According to LAK on r2SCAN geometries, an O atom (bonded to 2 In and 1 Ga; 2.49 Å from the defect) at an O vacancy holding two H (charge +2; as one H on metal and a hydroxyl; the missing O was bonded to 3 In and 1 Zn; nearest metals In at 2.1 Å, In at 2.1 Å, In at 2.6 Å, Zn at 2.7 Å and Ga at 3.2 Å) in a-InGaZnO4 model prepared by cooling at 3 K/ps (remark: such values missed their lab check; a learned potential made the glass) has a nuclear quadrupole coupling constant C_Q of ¹⁷O of 5.23 MHz.